A substitutional Gd impurity at the Ga site in rhombohedral ZnInGaO4 (R3m, #160) (ordered structure, neutral charge state, defect concentration 1×10²⁰ cm⁻³) was studied in HSE06 (partly with r²SCAN force constants) + T-matrix and Boltzmann transport (remark: the same calculation in r2SCAN missed its lab check; the real, disordered material conducts heat much less well), where its mean phonon-defect scattering rate τ⁻¹ at 0.5 THz from the force-constant perturbation V_K alone equals 0.0044 ns⁻¹, its mean phonon-defect scattering rate τ⁻¹ at 1 THz from the force-constant perturbation V_K alone equals 0.075 ns⁻¹, its mean phonon-defect scattering rate τ⁻¹ at 1.5 THz from the force-constant perturbation V_K alone equals 0.47 ns⁻¹, its mean phonon-defect scattering rate τ⁻¹ at 2 THz from the force-constant perturbation V_K alone equals 3.4 ns⁻¹, its mean phonon-defect scattering rate τ⁻¹ at 3 THz from the force-constant perturbation V_K alone equals 37 ns⁻¹ and its mean phonon-defect scattering rate τ⁻¹ at 4 THz from the force-constant perturbation V_K alone equals 36 ns⁻¹.

A substitutional Ir impurity at the Al site in AlN (defect conc. 1E20/cm3, q = -1, 3 unpaired e⁻, excl. free-carrier scattering) was studied in PBEsol (partly with r²SCAN force constants) + T-matrix and Boltzmann transport (remark: the same calculation in r2SCAN missed its lab check on dopants that give free carriers; the defect's scattering is probably a little low; leaves out scattering by the defect's spin or reorientation), where its mean phonon-defect scattering rate τ⁻¹ at 2 THz from the force-constant perturbation V_K alone equals 0.76 ns⁻¹, its mean phonon-defect scattering rate τ⁻¹ at 3 THz from the force-constant perturbation V_K alone equals 7.4 ns⁻¹, its mean phonon-defect scattering rate τ⁻¹ at 4 THz from the force-constant perturbation V_K alone equals 240 ns⁻¹, its mean phonon-defect scattering rate τ⁻¹ at 6 THz from the force-constant perturbation V_K alone equals 100 ns⁻¹, its mean phonon-defect scattering rate τ⁻¹ at 8 THz from the force-constant perturbation V_K alone equals 120 ns⁻¹ and its mean phonon-defect scattering rate τ⁻¹ at 12 THz from the force-constant perturbation V_K alone equals 100 ns⁻¹.

Interstitial Zn in 4H-SiC (4H polytype, neutral charge state, defect concentration 1 × 10²⁰ cm⁻³) was studied in r²SCAN + T-matrix and Boltzmann transport (remark: this method missed its lab check), where its mean phonon-defect scattering rate τ⁻¹ at 2 THz from the force-constant perturbation V_K alone equals 0.10 ns⁻¹, its mean phonon-defect scattering rate τ⁻¹ at 3 THz from the force-constant perturbation V_K alone equals 0.60 ns⁻¹, its mean phonon-defect scattering rate τ⁻¹ at 4 THz from the force-constant perturbation V_K alone equals 2.3 ns⁻¹, its mean phonon-defect scattering rate τ⁻¹ at 6 THz from the force-constant perturbation V_K alone equals 24 ns⁻¹, its mean phonon-defect scattering rate τ⁻¹ at 8 THz from the force-constant perturbation V_K alone equals 150 ns⁻¹ and its mean phonon-defect scattering rate τ⁻¹ at 12 THz from the force-constant perturbation V_K alone equals 130 ns⁻¹.

Within PBEsol (partly with r²SCAN force constants) + T-matrix and Boltzmann transport, a substitutional Pd impurity at the Zn site in ZnO (defect conc. 1E20/cm3, q = +1, 3 unpaired e⁻, excl. free-carrier scattering) (remark: the same calculation in r2SCAN missed its lab check on dopants that give free carriers; the defect's scattering is probably a little low; leaves out scattering by the defect's spin or reorientation) is found to have a mean phonon-defect scattering rate τ⁻¹ at 1.5 THz from the force-constant perturbation V_K alone of 4.3 ns⁻¹, a mean phonon-defect scattering rate τ⁻¹ at 2 THz from the force-constant perturbation V_K alone of 52 ns⁻¹, a mean phonon-defect scattering rate τ⁻¹ at 3 THz from the force-constant perturbation V_K alone of 40 ns⁻¹ and a mean phonon-defect scattering rate τ⁻¹ at 4 THz from the force-constant perturbation V_K alone of 36 ns⁻¹.

Within HSE06 (partly with r²SCAN force constants) + T-matrix and Boltzmann transport, a substitutional Zn impurity at the Ga site in alpha-Ga2O3 (defect conc. 1E20/cm3, q = +1, 2 unpaired e⁻, excl. free-carrier scattering) (remark: the same calculation in r2SCAN missed its lab check on dopants that give free carriers; the defect's scattering is probably a little low; leaves out scattering by the defect's spin or reorientation; the change in the bonds probably reaches beyond the atoms calculated) is found to have a mean phonon-defect scattering rate τ⁻¹ at 1.5 THz from the force-constant perturbation V_K alone of 3.1 ns⁻¹, a mean phonon-defect scattering rate τ⁻¹ at 2 THz from the force-constant perturbation V_K alone of 12 ns⁻¹, a mean phonon-defect scattering rate τ⁻¹ at 3 THz from the force-constant perturbation V_K alone of 98 ns⁻¹, a mean phonon-defect scattering rate τ⁻¹ at 4 THz from the force-constant perturbation V_K alone of 83 ns⁻¹, a mean phonon-defect scattering rate τ⁻¹ at 6 THz from the force-constant perturbation V_K alone of 84 ns⁻¹ and a mean phonon-defect scattering rate τ⁻¹ at 8 THz from the force-constant perturbation V_K alone of 120 ns⁻¹.